{"formula": "tetragonal InSn₃", "sg": "#139", "case": "(100) surface, 4.7 Å thick", "xc": "r2SCAN meta-GGA", "work function [eV]": 4.41}
{"formula": "tetragonal La₂GaSb₄", "sg": "#115", "xc": "DFT (PBEsol)", "density of states within about 0.4 eV of the Fermi level [states/eV per atom]": 0.322}
{"formula": "rhombohedral ScGaN₂", "sg": "#166", "case": "(10-10) surface, 3.6 Å thick", "xc": "r2SCAN meta-GGA", "calculated smallest direct gap [eV]": 1.557}
{"formula": "orthorhombic Ba₂CdBi₂", "sg": "#36", "case": "(100) surface, 7.5 Å thick", "xc": "r2SCAN meta-GGA", "ionization potential [eV]": 3.60}
{"formula": "rhombohedral LaRh₂NiGa₄", "sg": "#166", "xc": "HSE06 hybrid DFT", "remark": "doubtful: it includes the strain energy of another functional's geometry", "formation energy [eV/atom]": -0.77}
{"formula": "monoclinic Mo₃WSb₆", "sg": "#8", "xc": "r2SCAN meta-GGA", "mean distance from Mo to its 8 nearest neighbours [Å]": 2.805, "mean distance from W to its 8 nearest neighbours [Å]": 2.815}
{"formula": "La2NiN2", "sg": "I4/mmm", "case": "neutral Ni vacancy, 25-atom cell", "xc": "r2SCAN meta-GGA", "density of states within about 0.4 eV of the Fermi level [states/eV per atom]": 0.375}
{"formula": "tetragonal LaY₂Cu", "sg": "#123", "xc": "MACE-MPA-0 (machine-learned potential)", "bulk modulus [GPa]": 46}
{"formula": "monoclinic Ba₄PtPdBr₂", "sg": "#10", "case": "neutral Br self-interstitial, periodic cell with 32 atoms", "xc": "r2SCAN-L", "density of states within about 0.4 eV of the Fermi level [states/eV per atom]": 0.515}
{"formula": "V4Cr5", "sg": "C2/m", "xc": "r2SCAN meta-GGA", "remark": "doubtful: the reference from which the result counts may be unsound", "formation energy [eV/atom]": 0.06}
{"formula": "NbNi₈", "case": "(100) surface slab, ~11 Å slab cut parallel to the {110} planes of the cubic parent structure", "xc": "HSE06 hybrid DFT", "calculated band gap [eV]": 0.00}
{"formula": "Fe4Pt4Ni", "sg": "I4/mmm", "case": "(100) surface, 16.1 Å film", "xc": "HISS", "density of states within about 0.2 eV of the Fermi level [states/eV per atom]": 0.227, "spin polarisation near the Fermi level [%]": 4.66, "largest spin moment on one atom [μB]": 3.458}